| formula | symmetry | case | method | work function [eV] |
|---|---|---|---|---|
| Sr$_2$Ir$_4$AlSi$_3$ | #115 | (101) surface plane, top layer 2 Sr, then IrSi | r2SCAN | 1.89 |
| LaPd$_2$SbP | #129 | (001) surface plane, top layer half a plane of Sb, then La | r2SCAN | 4.41 |
| W$_6$Fe$_6$C | #227 | (111) surface plane, top layer Fe, then 3 W | r2SCAN | 4.47 |
| Ba6Bi3O2 | I4/mmm | (001) surface, ending in Ba over Bi | r2SCAN+rVV10 | 3.30 |